InGa2AsSb2 (P3m1) by PBEsol => near-Fermi-level density of states (DOS, window half-width ≈ 0.2 eV) 0.075 states/eV per atom
Hg4BeSeTe4 (R3m) by PET-OMAD-S (machine-learned potential) => lowest zone-centre optic mode frequency (negative when imaginary) 13.67 cm-1
Sn4Ge7Si (P3m1), +1.6% biaxial strain in the (0001) plane by LDA => strain perpendicular to the (0001) plane -0.703 %
BiVC2 (R3m) by PBE+D3(BJ) (remark: without LO-TO splitting) => highest-frequency Γ mode without LO–TO splitting 712 cm-1
MnPt3 (Pm-3m), on the lattice of MnCo3 by r2SCAN => magnetic moment per atom 1.0 Bohr magnetons per atom; vs experiment: unstrained MnPt3 (Cu3Au type, Pm-3m): saturation moment per atom = 1.03 μB (77 K)
Fe4GeSi3 (R3), +2% biaxial strain in the (0001) plane by PBEsol => cell volume per atom 11 Å³ per atom
intermetallic NbWAl6 (P4/mmm) by LDA => calculated electronic band gap 0.0 eV
ordered In0.25Ga0.75Te0.25Se0.75 (P3m1), +3% biaxial strain in the (0001) plane by MACE-MPA-0+D3(BJ) (machine-learned potential) => elastic strain energy 11.81 meV per atom, mean in-plane stress σ∥ (positive = tensile) 2.216 GPa
yttrium scandium indium nitride YSc2InN4 (I4/mmm) by PBE => lowest zone-centre optic mode frequency (negative when imaginary) 52.46 cm-1
LaFe3Si2 (P6/mmm) by PBE => length of lattice vector a 5.304 angstrom, unit-cell edge length c 3.702 angstrom, crystal density 6.676 g/cm3, mean NN distance 2.512 angstrom, minimum first-shell distance around La 3.062 angstrom, first-shell La bond distance (max.) 3.234 angstrom
CuCdSb (F-43m) by PET-OMat-S (machine-learned potential) => cell volume per atom 22 Å³ per atom
anatase-type zirconium(IV) oxide (I4_1/amd) by GLLB-SC => calculated electronic band gap 7.1 eV; vs experiment: ZrO2 (phase not stated): band gap = 5.8 eV (indirect)